HfTa3N6(30-1) surface in P21/m, No. 11 by r2SCAN → surface energy γ 1.09 J/m²
Al2CO in R-3m, No. 166 by r2SCAN's bands fitted to HSE06's (with spin-orbit coupling) → band-gap energy of the bands employed, from HSE06 with spin-orbit coupling (SOC) 1.76 eV
In2SnTe in I-42d, No. 122 by Boltzmann equation in r2SCAN (remark: without scattering by electrons) → max-to-min anisotropy ratio of the phonon thermal conductivity at 300 K from r²SCAN BTE calculations 1.07, smallest eigenvalue of the κL tensor at 300 K (r2SCAN-BTE) 3.99 W/(m K), mean phonon thermal conductivity at 300 K calculated with the r2SCAN functional 4.18 W/(m K)
SrSn3O2F10 in C2/m, No. 12 by r2SCAN → calculated Kane parameter Ep for the transition across the lowest direct bandgap 0.00 eV